DFT results

Within r2SCAN+rVV10, La8PtP3Te4 (R-3m) is found to have a minimum La–Pt interatomic distance of 2.99 angstrom, a minimum La–P interatomic distance of 3.00 angstrom and a minimum La–Te interatomic distance of 3.27 angstrom.

Within DFT (r2SCAN), Rb2PbAs2O7 (C2/c) is found to have a minimum As–O interatomic distance of 1.66 angstrom, a minimum Pb–O interatomic distance of 2.52 angstrom and a minimum Rb–O interatomic distance of 2.87 angstrom.

YCo3ZnB (P6/mmm) was studied in DFT (r2SCAN), where its minimum Co–B interatomic distance equals 2.03 angstrom, its minimum Co–Zn interatomic distance equals 2.49 angstrom, its minimum Y–Co interatomic distance equals 2.90 angstrom and its minimum Y–Zn interatomic distance equals 2.93 angstrom.

Within r2SCAN+rVV10, C13H14N2O4 (P21) is found to have a minimum H–O interatomic distance of 0.99 angstrom, a minimum H–N interatomic distance of 1.02 angstrom, a minimum C–H interatomic distance of 1.08 angstrom, a minimum C–O interatomic distance of 1.23 angstrom, a minimum C–N interatomic distance of 1.35 angstrom and a C–C nearest-neighbor distance of 1.38 angstrom.

TlSbSeS (P-1) was studied in r2SCAN+rVV10, where its minimum Sb–S interatomic distance equals 2.47 angstrom, its minimum Sb–Se interatomic distance equals 2.58 angstrom and its minimum Tl–S interatomic distance equals 3.08 angstrom.

KTlPu2Br8 (P2/m) was studied in r2SCAN+rVV10, where its minimum Pu–Br interatomic distance equals 2.81 angstrom, its minimum K–Br interatomic distance equals 3.19 angstrom and its minimum Tl–Br interatomic distance equals 3.22 angstrom.

Within DFT (r2SCAN), La2IrCuC (P4/mmm) is found to have a minimum Ir–C interatomic distance of 1.92 angstrom, a minimum La–C interatomic distance of 2.67 angstrom and a minimum La–Cu interatomic distance of 3.29 angstrom.

Within r2SCAN+rVV10, GdHIF (R-3m) is found to have a minimum Gd–H interatomic distance of 2.27 angstrom, a minimum Gd–F interatomic distance of 2.35 angstrom and a minimum Gd–I interatomic distance of 3.16 angstrom.

YZn11Al (C2/m) was studied in DFT (r2SCAN), where its Zn–Zn nearest-neighbor distance equals 2.53 angstrom, its minimum Zn–Al interatomic distance equals 2.58 angstrom and its minimum Y–Zn interatomic distance equals 3.10 angstrom.

Within DFT (r2SCAN), Lu5Pb3 (P6_3/mcm) is found to have a minimum Lu–Pb interatomic distance of 3.02 angstrom.

Within r2SCAN+rVV10, Sr2SnBiN (P4/mmm) is found to have a minimum Sn–N interatomic distance of 2.32 angstrom, a minimum Sr–N interatomic distance of 2.64 angstrom and a minimum Sr–Bi interatomic distance of 3.51 angstrom.

Within DFT (r2SCAN), PtAu2Zn (P4mm) is found to have a minimum Pt–Zn interatomic distance of 2.60 angstrom, a minimum Au–Zn interatomic distance of 2.76 angstrom and an Au–Au nearest-neighbor distance of 2.88 angstrom.

PtAu (R-3m) was studied in DFT (r2SCAN), where its Pt–Pt nearest-neighbor distance equals 2.80 angstrom and its Au–Au nearest-neighbor distance equals 2.83 angstrom.

Within DFT (r2SCAN), green phase BaLu2CuO5 is found to have a minimum Cu–O interatomic distance of 1.97 angstrom, a minimum Lu–O interatomic distance of 2.22 angstrom and a minimum Ba–O interatomic distance of 2.61 angstrom.

Within r2SCAN+U, Ce2U2O7 (Fd-3m) is found to have a minimum U–O interatomic distance of 2.25 angstrom and a minimum Ce–O interatomic distance of 2.41 angstrom.

Th2Ga2Te (R-3m) was studied in r2SCAN+rVV10, where its Ga–Ga nearest-neighbor distance equals 2.44 angstrom, its minimum Th–Ga interatomic distance equals 3.16 angstrom and its minimum Th–Te interatomic distance equals 3.25 angstrom.

Ti2NiZn2 (P4/nmm) was studied in DFT (r2SCAN), where its minimum Ni–Zn interatomic distance equals 2.51 angstrom, its minimum Ti–Ni interatomic distance equals 2.54 angstrom, its Zn–Zn nearest-neighbor distance equals 2.62 angstrom and its minimum Ti–Zn interatomic distance equals 2.74 angstrom.

Within DFT (r2SCAN), ZnMnS2 (R3m) is found to have a minimum Zn–S interatomic distance of 2.34 angstrom and a minimum Mn–S interatomic distance of 2.38 angstrom.

Within DFT (r2SCAN), BaPd3S4 (Pm-3n) is found to have a minimum Pd–S interatomic distance of 2.43 angstrom and a minimum Ba–S interatomic distance of 2.97 angstrom.

Within DFT (r2SCAN), Y2Rh5Sb3 (Cmc2_1) is found to have a minimum Rh–Sb interatomic distance of 2.58 angstrom and a minimum Y–Rh interatomic distance of 2.94 angstrom.

Within r2SCAN+rVV10, C14H16FN5O3 (P-1) is found to have a minimum H–N interatomic distance of 1.01 angstrom, a minimum C–H interatomic distance of 1.08 angstrom, a minimum C–O interatomic distance of 1.25 angstrom, a minimum C–N interatomic distance of 1.34 angstrom, a C–C nearest-neighbor distance of 1.36 angstrom and a minimum C–F interatomic distance of 1.36 angstrom.

Within r2SCAN+rVV10, Tl2Pb3HgCl8 (R3m) is found to have a minimum Pb–Cl interatomic distance of 2.81 angstrom, a minimum Tl–Cl interatomic distance of 3.00 angstrom and a minimum Hg–Cl interatomic distance of 3.22 angstrom.

CsKH4 (P1) was studied in DFT (r2SCAN), where its H–H nearest-neighbor distance equals 0.76 angstrom, its minimum K–H interatomic distance equals 2.60 angstrom and its minimum Cs–H interatomic distance equals 2.98 angstrom.

Rb2LiBS3 (C2) was studied in r2SCAN+rVV10, where its minimum B–S interatomic distance equals 1.81 angstrom, its minimum Li–S interatomic distance equals 2.37 angstrom and its minimum Rb–S interatomic distance equals 3.24 angstrom.

YIrAsO (P4/nmm) was studied in DFT (r2SCAN), where its minimum Y–O interatomic distance equals 2.26 angstrom and its minimum Ir–As interatomic distance equals 2.45 angstrom.

MgCuAu3 (C2/c) was studied in DFT (r2SCAN), where its minimum Cu–Au interatomic distance equals 2.71 angstrom and its minimum Mg–Au interatomic distance equals 2.75 angstrom.

Within DFT (r2SCAN), Hf6IrSe2 (P-62m) is found to have a minimum Hf–Ir interatomic distance of 2.62 angstrom and a minimum Hf–Se interatomic distance of 2.84 angstrom.

Zr6AlSe2 (Pnnm) was studied in DFT (r2SCAN), where its minimum Zr–Se interatomic distance equals 2.74 angstrom and its minimum Zr–Al interatomic distance equals 2.80 angstrom.

C9H11ClN6O2 (P2_1) was studied in r2SCAN+rVV10, where its minimum C–H interatomic distance equals 1.08 angstrom, its minimum C–O interatomic distance equals 1.21 angstrom, its N–N nearest-neighbor distance equals 1.26 angstrom, its minimum C–N interatomic distance equals 1.32 angstrom and its minimum C–Cl interatomic distance equals 1.81 angstrom.

ThNiSiH (P3m1) was studied in DFT (r2SCAN), where its minimum Ni–H interatomic distance equals 1.61 angstrom, its minimum Ni–Si interatomic distance equals 2.38 angstrom and its minimum Th–H interatomic distance equals 2.40 angstrom.

Within r2SCAN+rVV10, K3PmEr2Te6 (C2/m) is found to have a minimum Er–Te interatomic distance of 3.07 angstrom, a minimum Pm–Te interatomic distance of 3.15 angstrom and a minimum K–Te interatomic distance of 3.44 angstrom.

Within DFT (r2SCAN), LiEuBO3 (C2/m) is found to have a minimum B–O interatomic distance of 1.38 angstrom, a minimum Li–O interatomic distance of 2.11 angstrom and a minimum Eu–O interatomic distance of 2.54 angstrom.